DFT-HSE06 run on diamond cubic Si (Fd-3m), B on Si's site next to S on Si's site, charge 0, spin 1/2, about C3v symmetry, nucleus: B with 3 Si at 2.02 Å, part of the defect and with the most spin (remark: probably depends on the cell's size) finished: boron-11 quadrupole coupling constant (QCC) = 3.17 MHz, quadrupolar asymmetry parameter ηQ = 0.00, ∫(ρ↑ − ρ↓) dV over the atom's Voronoi cell = 0.291 electrons, s-projected spin magnetization within the atom's PAW sphere = 0.011 electrons, PAW-sphere p spin population of the atom = 0.118 electrons
r2SCAN ΔSCF run on amorphous InGaZnO₄ quenched at 3 K/ps, O atom (of a hydroxyl; neighbours Zn at 1.99 Å (which has 4 O), Zn at 2.07 Å (4 O), Zn at 2.08 Å (5 O); H at 0.988 Å; 0.99 Å from the defect) at interstitial H (charge -1; as a hydroxyl; nearest metals Zn at 2.3 Å, Zn at 2.6 Å, Zn at 2.6 Å, In at 2.7 Å and Zn at 2.9 Å) (remark: a learned potential made the glass; metals trap two of the electrons, and in HSE06 such forms are almost never as stable as charge +1; includes a lasting rearrangement of the glass; without the cell's charged background, about 0.2 eV higher per unit of positive charge) finished: O 1s core-level binding energy shift relative to the O average in the defect-free film = 1.73 eV
r2SCAN on rescaled PBEsol geometries run on Co (P6₃/mmc, #194), free-standing 0.45 nm diameter [0001] nanowire, 6 atoms per unit cell, T = 300 K, transport along the wire axis (remark: not checked against measurements; a lower magnetic state may have been missed) finished: ballistic conductance for a Fermi level shift of -0.2 eV = 3.22 G₀, ballistic conductance for a Fermi level shift of -0.1 eV = 3.00 G₀, ballistic conductance for a Fermi level shift of +0.1 eV = 3.74 G₀, ballistic conductance for a Fermi level shift of +0.2 eV = 5.05 G₀
B2GP-PLYP-D3(BJ)//ωB97X-D3(BJ) run on gas-phase dissociative ionization e⁻ + SnCpMe3 → SnCpMe2⁺ + CH3 + 2 e⁻ (remark: not checked against measurements) finished: thermochemical threshold at 0 K = 8.70 eV
transition-state theory on r2SCAN+rVV10 run on amorphous Al2O3 with 7.2 OH per nm², reaction O-H* + RuCpEt(CO)2 → O-RuEt(CO)2* + CpH (RuCpEt(CO)2 = dicarbonyl(cyclopentadienyl)(ethyl)ruthenium), 1.11 nm² cell, gas at 10 Pa (remark: this method missed its lab check on sticking probabilities; a higher saddle may lie on the way; includes a surface proton's move; one patch of a glass that a learned potential made; the slab has a lower form) finished: Arrhenius activation energy referenced to the adsorbed state at 250 °C = 1.14 eV, log10 of the forward prefactor in s⁻¹ at 250 °C, with the adsorbed state as the initial state = 12.7, log10 of the rate constant from the adsorbed state in s⁻¹ at 250 °C = 1.7
PBEsol ΔSCF on HSE06 geometries run on SiO2 on Si(001) (model 2), O atom (bonded to 2 Si at 1.61 to 1.65 Å with an angle of 137°; 2.3 Å from the defect's centre; 0.3 Å into the amorphous SiO2 from the interface) at an O vacancy with added H (charge -1; 1.1 Å into the Si from the interface) in a stack (remark: atoms' shifts narrowly missed their lab check; one small model of the interface; the passivant doesn't stay bonded at the defect) finished: ΔBE (O 1s, same atom, with defect minus without) = -0.36 eV, O 1s initial-state shift referenced to the same atom without the defect = -0.18 eV, core-hole screening contribution to the O 1s shift with respect to the same atom in the absence of the defect = -0.18 eV
HISS run on alpha-quartz SiO₂ (P3₂21, #154), oxygen vacancy complexed with an arsenic-for-silicon substitution, μ_tot(q = 0) = 1 μB, μ_tot(q = -1) = 0 μB (remark: this method missed its lab check) finished: (1−/0) level relative to the valence band maximum = 6.20 eV, (1−/0) level's depth below the conduction band minimum = 2.78 eV
PBE0-D3(BJ) run on the gas-phase reaction Mn(CF3)(CO)5 → Mn(CF3)(CO)4 + CO finished: Mn-C bond length to the leaving ligand in the reactant = 1.847 Å, summed Wiberg-Mayer bond order to the departing ligand = 0.72, reciprocal of the compliance constant of the bond that breaks = 244 N/m, Σq_Bader over the atoms of the leaving ligand, reactant state = -0.09 e, vertical bond dissociation energy, electronic energy only = 189 kJ mol⁻¹